Calculated properties

Calculations on Mg₂In₆Ga intermetallic (space group No. 71) with LDA (remark: doubtful: it includes the strain energy of another functional's geometry) yield a ΔH_mix relative to Mg₈Ga (I4/mmm) and In₈Ga (I4/mmm) of -51.90 meV atom⁻¹.